Simulation summary

ωB97M-V/SMD//B3LYP-D4 run on first transition state in the aqueous cleavage of the In-O bond of In(OH)2(H2O)-OZn(OH)(H2O)2 (a cluster model of an oxide of In, Ga, Zn or Sn, such as IGZO or ITO) by HF2⁻, 3 further explicit waters, etchant at 1 mol/L, a path on which the metal first binds the new group; at this point: In-F forms finished: bond order (Wiberg) of the In–O linkage to the departing fragment = 0.45, central In atomic charge (IAO) = 1.56 e, IAO atomic charge on the departing O atom = -1.01 e, In-F WBO (bond being formed) = 0.06
ωB97M-V/SMD//B3LYP-D4 run on the second intermediate in the aqueous cleavage of the In-O bond of [In(OH)3-OSi(OH)3]⁻ (a cluster model of a silicate of In) by H3PO4, 3 further explicit waters, etchant at 1 mol/L, a path on which the metal first binds the new group; at this point: with the bond whole and a new group other than water on the metal finished: bond order (Wiberg) of the In–O linkage to the departing fragment = 0.24, central In atomic charge (IAO) = 1.57 e, IAO atomic charge on the departing O atom = -0.89 e
ωB97M-V/SMD//B3LYP-D4 run on the first intermediate in the aqueous cleavage of the In-O bond of In(OH)2(H2O)-OIn(OH)2(H2O) (a cluster model of In2O3) by NH2OH (by its O), 3 further explicit waters, etchant at 1 mol/L, a path on which the metal first binds the new group; at this point: with the bond whole and a new group other than water on the metal finished: bond order (Wiberg) of the In–O linkage to the departing fragment = 0.33, central In atomic charge (IAO) = 1.53 e, IAO atomic charge on the departing O atom = -0.91 e
ωB97M-V/SMD//B3LYP-D4 run on the first transition state in the aqueous cleavage of the In-O bond of In(OH)2(H2O)-OZn(OH)(H2O)2 (a cluster model of an oxide of In, Ga, Zn or Sn, such as IGZO or ITO) by oxalic acid, 3 further explicit waters, etchant at 1 mol/L, a path on which the metal first binds the new group; at this point: In-O forms finished: bond order (Wiberg) of the In–O linkage to the departing fragment = 0.43, central In atomic charge (IAO) = 1.57 e, IAO atomic charge on the departing O atom = -1.01 e, In-O WBO (bond being formed) = 0.07
ωB97M-V/SMD//B3LYP-D4 run on first transition state in the aqueous cleavage of the In-O bond of In(OH)2(H2O)-OIn(OH)2(H2O) (a cluster model of In2O3) by two HF, 3 further explicit waters, etchant at 1 mol/L, its parts already together, a path on which the metal first binds the new group; at this point: In-F forms and H transfer finished: bond order (Wiberg) of the In–O linkage to the departing fragment = 0.39, central In atomic charge (IAO) = 1.63 e, IAO atomic charge on the departing O atom = -0.90 e, In-F WBO (bond being formed) = 0.11
ωB97M-V/SMD//B3LYP-D4 run on transition state in the aqueous cleavage of the In-O bond of In(OH)2(H2O)-OIn(OH)2(H2O) (a cluster model of In2O3) by water (helped by NH3), 3 further explicit waters, etchant at 1 mol/L, hydrolysis; at this point: In-O breaks finished: bond order (Wiberg) of the In–O linkage to the departing fragment = 0.07, central In atomic charge (IAO) = 1.59 e, IAO atomic charge on the departing O atom = -0.92 e
ωB97M-V/SMD//B3LYP-D4 run on the second transition state in the aqueous cleavage of the In-O bond of InF2(H2O)-OIn(OH)2(H2O) (a cluster model of In2O3) by HCl, 3 further explicit waters, etchant at 1 mol/L, its parts already together, a path on which the metal first binds the new group; at this point: In-O breaks finished: bond order (Wiberg) of the In–O linkage to the departing fragment = 0.07, central In atomic charge (IAO) = 1.51 e, IAO atomic charge on the departing O atom = -0.91 e
ωB97M-V/SMD//B3LYP-D4 run on first intermediate in the aqueous cleavage of the In-O bond of In(OH)2(H2O)-OZn(OH)(H2O)2 (a cluster model of an oxide of In, Ga, Zn or Sn, such as IGZO or ITO) by H3PO4, 3 further explicit waters, etchant at 1 mol/L, a path on which the metal first binds the new group; at this point: with the bond whole and a new group other than water on the metal finished: bond order (Wiberg) of the In–O linkage to the departing fragment = 0.46, central In atomic charge (IAO) = 1.60 e, IAO atomic charge on the departing O atom = -1.01 e
ωB97M-V/SMD//B3LYP-D4 run on the fourth transition state in the aqueous cleavage of the In-O bond of [In(OH)3-OSi(OH)3]⁻ (a cluster model of a silicate of In) by HF2⁻, 3 further explicit waters, etchant at 1 mol/L, a path on which the metal first binds the new group; at this point: In-O breaks (remark: continuum solvation is poor at so high a charge) finished: bond order (Wiberg) of the In–O linkage to the departing fragment = 0.07, central In atomic charge (IAO) = 1.56 e, IAO atomic charge on the departing O atom = -0.90 e
ωB97M-V/SMD//B3LYP-D4 run on second transition state in the aqueous cleavage of the In-O bond of In(OH)2(H2O)-OSn(OH)3 (a cluster model of an oxide of In, Ga, Zn or Sn, such as IGZO or ITO) by HF, 3 further explicit waters, etchant at 1 mol/L, a path on which the metal first binds the new group; at this point: In-O breaks finished: bond order (Wiberg) of the In–O linkage to the departing fragment = 0.08, central In atomic charge (IAO) = 1.64 e, IAO atomic charge on the departing O atom = -0.89 e
ωB97M-V/SMD//B3LYP-D4 run on fourth transition state in the aqueous cleavage of the In-O bond of In(OH)2(H2O)-OIn(OH)2(H2O) (a cluster model of In2O3) by H3PO4, 3 further explicit waters, etchant at 1 mol/L, a path on which the metal first binds the new group; at this point: In-O breaks finished: bond order (Wiberg) of the In–O linkage to the departing fragment = 0.08, central In atomic charge (IAO) = 1.59 e, IAO atomic charge on the departing O atom = -0.90 e
ωB97M-V/SMD//B3LYP-D4 run on first transition state in the aqueous cleavage of the In-O bond of In(OH)2(H2O)-OSn(OH)3 (a cluster model of an oxide of In, Ga, Zn or Sn, such as IGZO or ITO) by HF, 3 further explicit waters, etchant at 1 mol/L, a path on which the metal first binds the new group; at this point: In-F forms finished: bond order (Wiberg) of the In–O linkage to the departing fragment = 0.37, central In atomic charge (IAO) = 1.63 e, IAO atomic charge on the departing O atom = -0.87 e, In-F WBO (bond being formed) = 0.10
ωB97M-V/SMD//B3LYP-D4 run on third transition state in the aqueous cleavage of the In-O bond of In(OH)2(H2O)-OIn(OH)2(H2O) (a cluster model of In2O3) by HO2⁻ (keeping its O-O bond), 3 further explicit waters, etchant at 1 mol/L, a path on which the metal first binds the new group; at this point: In-O breaks finished: bond order (Wiberg) of the In–O linkage to the departing fragment = 0.07, central In atomic charge (IAO) = 1.58 e, IAO atomic charge on the departing O atom = -0.92 e
ωB97M-V/SMD//B3LYP-D4 run on first intermediate in the aqueous cleavage of the In-O bond of In(OH)2(H2O)-OSn(OH)3 (a cluster model of an oxide of In, Ga, Zn or Sn, such as IGZO or ITO) by H2O2 (keeping its O-O bond), 3 further explicit waters, etchant at 1 mol/L, a path on which the metal first binds the new group; at this point: with the bond whole and a new group other than water on the metal finished: bond order (Wiberg) of the In–O linkage to the departing fragment = 0.35, central In atomic charge (IAO) = 1.58 e, IAO atomic charge on the departing O atom = -0.87 e
ωB97M-V/SMD//B3LYP-D4 run on second transition state in the aqueous cleavage of the In-O bond of In(OH)2(H2O)-OZn(OH)(H2O)2 (a cluster model of an oxide of In, Ga, Zn or Sn, such as IGZO or ITO) by H2O2 (keeping its O-O bond), 3 further explicit waters, etchant at 1 mol/L, a path on which the metal first binds the new group; at this point: H transfer finished: bond order (Wiberg) of the In–O linkage to the departing fragment = 0.38, central In atomic charge (IAO) = 1.54 e, IAO atomic charge on the departing O atom = -1.02 e
ωB97M-V/SMD//B3LYP-D4 run on the second intermediate in the aqueous cleavage of the In-O bond of In(OH)2(H2O)-OIn(OH)2(H2O) (a cluster model of In2O3) by H2PO4⁻, 3 further explicit waters, etchant at 1 mol/L, a path on which the metal first binds the new group; at this point: with the bond whole and a new group other than water on the metal finished: bond order (Wiberg) of the In–O linkage to the departing fragment = 0.35, central In atomic charge (IAO) = 1.55 e, IAO atomic charge on the departing O atom = -0.90 e
ωB97M-V/SMD//B3LYP-D4 run on the second intermediate in the aqueous cleavage of the In-O bond of [In(OH)3-OSi(OH)3]⁻ (a cluster model of a silicate of In) by HCl, 3 further explicit waters, etchant at 1 mol/L, its parts already together, a path on which the metal first binds the new group; at this point: with the bond whole and a new group other than water on the metal finished: bond order (Wiberg) of the In–O linkage to the departing fragment = 0.20, central In atomic charge (IAO) = 1.45 e, IAO atomic charge on the departing O atom = -0.89 e, Wiberg bond index (WBI) for the new In-Cl bond = 0.62
ωB97M-V/SMD//B3LYP-D4 run on the second transition state in the aqueous cleavage of the In-O bond of In(OH)2(H2O)-OSn(OH)3 (a cluster model of an oxide of In, Ga, Zn or Sn, such as IGZO or ITO) by HF with H3O⁺, 3 further explicit waters, etchant at 1 mol/L, its parts already together, a path on which the metal first binds the new group; at this point: In-O breaks finished: bond order (Wiberg) of the In–O linkage to the departing fragment = 0.06, central In atomic charge (IAO) = 1.72 e, IAO atomic charge on the departing O atom = -0.87 e
ωB97M-V/SMD//B3LYP-D4 run on first transition state in the aqueous cleavage of the In-O bond of In(OH)2(H2O)-OSn(OH)3 (a cluster model of an oxide of In, Ga, Zn or Sn, such as IGZO or ITO) by HF2⁻, 3 further explicit waters, etchant at 1 mol/L, a path on which the metal first binds the new group; at this point: In-F forms finished: bond order (Wiberg) of the In–O linkage to the departing fragment = 0.35, central In atomic charge (IAO) = 1.61 e, IAO atomic charge on the departing O atom = -0.88 e, In-F WBO (bond being formed) = 0.11
ωB97M-V/SMD//B3LYP-D4 run on reaction intermediate for In–O bond cleavage by F⁻ in InF2(H2O)-OIn(OH)2(H2O) (In2O3 cluster model) in aqueous solution, 3 further explicit waters, etchant at 1 mol/L, a path on which the metal first binds the new group; at this point: with the bond whole and a new group other than water on the metal finished: bond order (Wiberg) of the In–O linkage to the departing fragment = 0.36, central In atomic charge (IAO) = 1.62 e, IAO atomic charge on the departing O atom = -0.91 e
ωB97M-V/SMD//B3LYP-D4 run on second intermediate in the aqueous cleavage of the In-O bond of In(OH)2(H2O)-OGa(OH)2(H2O) (a cluster model of an oxide of In, Ga, Zn or Sn, such as IGZO or ITO) by oxalic acid, 3 further explicit waters, etchant at 1 mol/L, a path on which the metal first binds the new group; at this point: with the bond whole and a new group other than water on the metal finished: bond order (Wiberg) of the In–O linkage to the departing fragment = 0.32, central In atomic charge (IAO) = 1.58 e, IAO atomic charge on the departing O atom = -0.85 e
ωB97M-V/SMD//B3LYP-D4 run on aqueous InF2(H2O)-OIn(OH)2(H2O), before any attack on the bond shown by the dash, its lowest tautomer has a proton moved finished: bond order (Wiberg) of the In–O linkage to the departing fragment = 0.42, central In atomic charge (IAO) = 1.76 e, IAO atomic charge on the departing O atom = -0.90 e, HOMO level = -10.895 eV, lowest unoccupied MO energy (orbital may be spatially diffuse) = -0.275 eV
ωB97M-V/SMD//B3LYP-D4 run on transition state in the aqueous cleavage of the In-O bond of In(OH)2(H2O)-OSi(OH)3 (a cluster model of a silicate of In) by water, 3 further explicit waters, in pure water, hydrolysis; at this point: In-O breaks finished: bond order (Wiberg) of the In–O linkage to the departing fragment = 0.08, central In atomic charge (IAO) = 1.59 e, IAO atomic charge on the departing O atom = -0.91 e